First-principles data

With harmonic transition-state theory on r2SCAN+rVV10//rev-vdW-DF2, we obtain for H elimination from adsorbed Ir(hfac)(CO)2, Ir(hfac)(CO)2* → Ir(CF3C(O)CC(CF3)O)(CO)2* + H*, on Ir(111) at a NH precoverage of 5.6 nm⁻² (1.61 nm² cell, hfac: hexafluoroacetylacetonate) (remark: the same calculation in rev-vdW-DF2 missed its lab check on clean surfaces' barriers; the layer rearranges into a lower form than its reference; the layer has a lower arrangement that the search missed; the barrier may be too high, as the path starts above the reactants' lowest state; counts from the reactant's rearranged layer; the top may be too high, as its layer is in a higher form than the reactant's; the search may have missed a lower arrangement of the layer; may be too fast, as any rise to the separated fragments isn't counted) a log₁₀ of the forward rate constant kf (s⁻¹) at 200 °C of -4.2, a log₁₀ of the forward rate constant kf (s⁻¹) at 300 °C of -1.2 and a log₁₀ of the forward rate constant kf (s⁻¹) at 400 °C of 0.9.
With TASK, we obtain for interstitial H near the interface of orthorhombic Hf0.5Zr0.5O2(100) on amorphous Al2O3 (0.2 Å into the orthorhombic Hf0.5Zr0.5O2 from interface 2, bonded to 1 O at charge +1, bonded to 1 Al at charge -1) (remark: one site in one model; shallow levels aren't counted; its depth differs with its charge) a q_stable at EF = E_VBM of orthorhombic Hf0.5Zr0.5O2 of 1 e and a stable charge state (EF at CBM of orthorhombic Hf0.5Zr0.5O2) of -1 e.
With rev-vdW-DF2//r2SCAN+rVV10, we obtain for the etch step (*Si)SiF3 + F(g) → *Si• + SiF4(g) (F• breaking the last Si-Si back bond) on Si(111) with one H on each top Si atom (1.15 nm² slab cell) (remark: not checked against measurements) a net reaction energy including product desorption, relative to the separated reactants of -3.82 eV.
Calculations on the band of the rock of CH3 bonded to N (mixed with the antisymmetric deformation of CH3 bonded to N; the highest in wavenumber of 3 such; 3 modes per cell) at the reacting site after the step Ge-H* + Hf(NMe2)4 → Ge-Hf(NMe2)3* + HNMe2 on H/Ge(100)-(2×1) at 1 ML coverage (one H on each dimerized Ge) (1.3 nm² per periodic cell) with r2SCAN+rVV10 (remark: not checked against measurements; the product may have lower forms) yield an infrared band strength per cell for out-of-plane polarisation of 14 km/mol.